Simulation summary

* SnWMoS6 in Cm, No. 8, -1% uniaxial strain along [010]: rVV10 energy relative to the unstrained cell 1.053 meV/atom, uniaxial stress, positive in tension -1.671 GPa
* B20 RuSi, -1% uniaxial strain along [110]: PET-MAD-S 1.6 (machine-learned potential) energy relative to the unstrained cell 0.866 meV/atom, uniaxial stress, positive in tension -2.057 GPa
* Hf3N4 in C2/m, -2.25% biaxial strain in the (001) plane, other dimensions held: DFT-LDA energy relative to the unstrained cell 22.03 meV/atom, mean in-plane stress, positive in tension -13.11 GPa
* ordered Cs0.2K0.8H in C2/m, No. 12, -1.5% biaxial strain in the (001) plane, other dimensions held: DFT-LDA energy relative to the unstrained cell 1.250 meV/atom, mean in-plane stress, positive in tension -0.638 GPa
* CaRuO4 in I41/a, No. 88, -0.5% biaxial strain in the (001) plane: MACE-MPA-0 (machine-learned potential) energy relative to the unstrained cell 0.258 meV/atom, mean in-plane stress, positive in tension -0.614 GPa
* NbSbP2O10 in P4mm, -0.8% biaxial strain in the (001) plane: PET-MAD-S 1.6 (machine-learned potential) energy relative to the unstrained cell 1.840 meV/atom, mean in-plane stress, positive in tension -3.134 GPa
* SrBi2O4 in R-3m, No. 166, +1.5% uniaxial strain along [11-20]: PBEsol+D3(BJ) energy relative to the unstrained cell 0.505 meV/atom, uniaxial stress, positive in tension 0.567 GPa
* KRbIn2As2O in Cm, +1.5% shear strain between [010] and [100]: r2SCAN+rVV10 energy relative to the unstrained cell 0.389 meV/atom, shear stress 0.318 GPa
* ZB GaAs, +2% biaxial strain in the (110) plane: DFT (PBEsol) energy relative to the unstrained cell 8.208 meV/atom, mean in-plane stress, positive in tension 2.849 GPa
* CaMg2P2 in P-3m1, -1.2% uniaxial strain along [0001]: PET-OMat-S (machine-learned potential) energy relative to the unstrained cell 0.862 meV/atom, uniaxial stress, positive in tension -1.033 GPa
* AlZn3 in R-3m, No. 166, +1.5% biaxial strain in the (0001) plane: hybrid DFT (HSE06) (remark: doubtful: differences from other cells or methods may come from unequal k-meshes, smearings or other settings) energy relative to the unstrained cell 3.187 meV/atom, mean in-plane stress, positive in tension 2.175 GPa
* CaScCu2Pb2 in P-3m1, No. 164, +1.5% biaxial strain in the (0001) plane: DFT-LDA (remark: doubtful) energy relative to the unstrained cell 3.796 meV/atom
* La2PdCuGe2 in P-6m2, No. 187, +2.4% uniaxial strain along [1-100]: SevenNet-0 (machine-learned potential) energy relative to the unstrained cell 2.382 meV/atom, uniaxial stress, positive in tension 1.425 GPa
* CuAgB2S4 in I-4, No. 82, +2.4% biaxial strain in the (100) plane: r2SCAN+D4 energy relative to the unstrained cell 7.836 meV/atom, mean in-plane stress, positive in tension 3.445 GPa
* LaPtGe3 in I4mm, No. 107, +3% uniaxial strain along [001]: MACE-MPA-0 (machine-learned potential) energy relative to the unstrained cell 4.914 meV/atom, uniaxial stress, positive in tension 2.569 GPa
* AlBP2 in Pmn21, No. 31, +2.4% uniaxial strain along [001]: MACE-MPA-0 (machine-learned potential) energy relative to the unstrained cell 3.474 meV/atom, uniaxial stress, positive in tension 2.925 GPa
* 3C-AlN, +1.5% uniaxial strain along [001]: PET-MAD-S 1.6 (machine-learned potential) energy relative to the unstrained cell 1.595 meV/atom, uniaxial stress, positive in tension 3.229 GPa
* HfGeO4 in Cmmm, No. 65, +3% biaxial strain in the (001) plane, other dimensions held: DFT (r2SCAN) energy relative to the unstrained cell 27.97 meV/atom, mean in-plane stress, positive in tension 13.10 GPa
* In6P4SbAs in Cm, -1.5% biaxial strain in the (010) plane: DFT (PBEsol) energy relative to the unstrained cell 4.445 meV/atom, mean in-plane stress, positive in tension -1.749 GPa
* WPt2 in Immm, -1.5% uniaxial strain along [100]: EAM (force field) energy relative to the unstrained cell 1.912 meV/atom, uniaxial stress, positive in tension -2.603 GPa
* CsBrF2 in Pnnm, No. 58, +0.5% biaxial strain in the (010) plane: WC energy relative to the unstrained cell 0.098 meV/atom, mean in-plane stress, positive in tension 0.119 GPa
* delta′-Ti2N, +2% biaxial strain in the (001) plane: PET-OMat-S (machine-learned potential) energy relative to the unstrained cell 13.57 meV/atom, mean in-plane stress, positive in tension 7.970 GPa
* ceria (CeO2) in Fm-3m, No. 225, +2% biaxial strain in the (001) plane, other dimensions held: DFT (PBEsol) energy relative to the unstrained cell 13.61 meV/atom, mean in-plane stress, positive in tension 8.545 GPa
* ZnIn2TiO6 in R3, No. 146, -3% uniaxial strain along [0001]: SCAN+rVV10 energy relative to the unstrained cell 5.963 meV/atom, uniaxial stress, positive in tension -5.105 GPa
* ordered In0.5Al0.5N in I-42d, No. 122, -1.5% uniaxial strain along [001], other dimensions held: BEEF-vdW energy relative to the unstrained cell 2.018 meV/atom, uniaxial stress, positive in tension -3.119 GPa
* Li2AgBiBr6 in R3, +1% biaxial strain in the (0001) plane: DFT (r2SCAN) energy relative to the unstrained cell 0.702 meV/atom, mean in-plane stress, positive in tension 0.403 GPa
* GaAl2N3 in Imm2, No. 44, +0.75% uniaxial strain along [001]: DFT (PBEsol) energy relative to the unstrained cell 0.319 meV/atom, uniaxial stress, positive in tension 1.324 GPa
* SnGeO4 in I-4m2, -0.8% biaxial strain in the (001) plane: DFT (r2SCAN) energy relative to the unstrained cell 1.456 meV/atom, mean in-plane stress, positive in tension -2.208 GPa
* Sb2Se2Te in R-3m, No. 166, -2% uniaxial strain along [11-20]: DFT-LDA energy relative to the unstrained cell 2.285 meV/atom, uniaxial stress, positive in tension -1.351 GPa
* Li2O in P42/mnm, No. 136, +0.75% uniaxial strain along [100]: PET-MAD-S 1.6 (machine-learned potential) energy relative to the unstrained cell 0.050 meV/atom, uniaxial stress, positive in tension 0.247 GPa
* kesterite-type Cu2ZnSnSe4, +1% biaxial strain in the (001) plane: PET-MAD-S 1.6 (machine-learned potential) energy relative to the unstrained cell 0.909 meV/atom, mean in-plane stress, positive in tension 0.622 GPa
* zincblende ZnSe, -0.5% uniaxial strain along [110]: SCAN energy relative to the unstrained cell 0.226 meV/atom, uniaxial stress, positive in tension -0.406 GPa